crystal, space group, system, theory, remark, result
SiCl2 adsorbed on Ir(111), -, -, optB88-vdW//rev-vdW-DF2, the same calculation in rev-vdW-DF2 missed its lab check, "chemisorption or physisorption energy (negative if bound) -3.44 eV; energy of formation from HCl(g), SiH4(g) and H2(g) -3.69 eV"
low-density a-InGaZnO4 (ρ = 5.53 g/cm³), -, "O atom (neighbours Zn at 1.95 Å (which has 3 O), Zn at 2.06 Å (4 O), In at 2.14 Å (6 O), In at 2.14 Å (5 O); 2.73 Å from the defect) at an O vacancy (charge +1; the missing O was bonded to 2 In, 1 Ga and 1 Zn; nearest metals Ga at 1.7 Å, Zn at 2.0 Å, In at 2.5 Å, In at 2.9 Å and Ga at 3.2 Å)", HSE06 on r2SCAN geometries, a learned potential made the glass; this form is never the stable one in HSE06, s-like net spin within the atom's PAW radius 0.007 electrons; np↑ − np↓ within the atomic PAW sphere 0.043 electrons
otherwise H-covered Si(001)-2×1, -, "band of the antisymmetric Si-H stretch of SiH2 bonded to Cl and Sn (one mode per cell) at the reacting site after the step SiH2Cl2(g) → SiH2Cl* + Cl* (at the two atoms of one dimer (bare Si and bare Sn)), 2.4 nm² cell", rev-vdW-DF2, the product may have lower forms, d_avg of the bonds involved in the stretching mode 1.494 angstrom
amorphous Al2O3 with 7.2 OH/nm², -, "reaction HfCp2Me2 → Hf(C5H5)2Me* + Me* (HfCp2Me2 = bis(cyclopentadienyl)dimethylhafnium), 1.11 nm² surface unit cell", HSE06-D3(BJ)//r2SCAN+rVV10, r2SCAN+rVV10 missed its lab check on barriers; includes a surface proton's move; one patch of a glass that a learned potential made; other bonds change too; the slab has a lower form, ΔE‡ (from the adsorbed state) 1.19 eV
α-cristobalite SiO2(101) with 4.9 single silanols per nm², -, "etch step (*O)SiF3 + H2O(g) → *OH + SiF3(OH)(g) (H2O breaking the last Si-O back bond; once the site has reacted with 2 HF), 1.63 nm² cell", r2SCAN+rVV10, -, "zero-point energy correction to the activation barrier, relative to the adsorbed state -0.13 eV; ZPVE correction to the saddle-point energy relative to isolated reactants 0.00 eV; change in zero-point energy on adsorption, before reaction 0.12 eV; reaction ZPE change, ΔZPE_rxn (separated products minus separated reactants) 0.05 eV"
cluster of 4 Ta atoms on Cu(100), -, lowest-energy flat-lying configuration, r2SCAN+rVV10, -, "smallest Ta-Ta separation within the cluster 2.51 angstrom; d_min(Cu_surf) 2.51 angstrom; overall charge state of the cluster from Bader charge analysis 1.40 e; ms of the cluster (Hirshfeld, net) 0.4 μ_B; adhesion energy relative to the free cluster frozen in its supported geometry (positive = bound) 11.44 eV"
clean CoSi2(111) with the surface stacking sequence Si/Co/Si, -, "N atom (bonded to 2 C, and to Si of the surface) of intact adsorbed pyridine, at a coverage of 0.91/nm²", PBEsol ΔSCF on r2SCAN+rVV10 geometries, not checked against measurements, "core-level N 1s binding-energy shift (relative to N bonded to 2 C in gaseous pyridine, after adding the adsorbate-free surface's work function) 0.30 eV"
monoclinic HfO2, P21/c, "W on Hf's site next to interstitial O, in its lowest form at each charge", HSE, not checked against measurements, "formation energy relative to the unstrained crystal at -1.5% hydrostatic volume strain, defect charge 0 -84 meV; formation energy relative to the unstrained crystal at +1.5% hydrostatic volume strain, defect charge 0 82 meV; formation energy at -2% (001) biaxial strain relative to the unstrained crystal, q = 0 -300 meV; formation energy at +2% (001) biaxial strain relative to the unstrained crystal, q = 0 234 meV; change in defect formation energy at -1% strain under uniaxial stress along [100], charge state 0 -100 meV; change in defect formation energy at +1% strain under uniaxial stress along [100], charge state 0 107 meV"
gas-phase dissociative electron attachment e⁻ + SeCl(SMe) → Se(SMe)⁻ + Cl, -, -, PBE0-D3(BJ)//ωB97X-D3(BJ), not checked against measurements, "Eth (thermochemical, 0 K) 0.68 eV"
PF2⁺ + O + 2e⁻ channel in electron ionization of gaseous POF2, -, -, ωB97M-V//ωB97X-D3(BJ), not checked against measurements, "Eth (thermochemical, 0 K) 13.77 eV"
"Ru(0001), with a quarter layer of O in hcp hollows (2×2)", -, "C atom (bonded to 3 C and Ru; one of 3 alike) of intact adsorbed (2,4-dimethylpentadienyl)(ethylcyclopentadienyl)ruthenium, coverage 0.99 per nm²", r2SCAN ΔSCF on r2SCAN+rVV10 geometries, "its lab check passed, but had no case like this", "C 1s binding energy (referenced to the Fermi level, calibrated to one measured line) 285.33 eV"
gaseous Ga2(C5H10N)2H4 (C5H10N has SMILES C1CC[N-]CC1), -, "from the crystal with space group P21/c, 2 formula units per primitive cell", rev-vdW-DF2, -, total dipole moment 0.00 D; lowest normal-mode frequency (harmonic) 12 cm-1; mean Ga-N bond length 2.033 angstrom